Simulation summary

When Sr₂CaMg₆Sb₆ [P3̄1m] is calculated with r2SCAN, the average volume per atom is 29.8 Å^3/atom.
We ran PET-OMat-S+D3(BJ) (machine-learned potential) on ordered Cs₀.₅K₀.₅MgAs [P4mm] and found that its lowest ω_opt(Γ) (< 0 if imaginary) is 69.00 1/cm.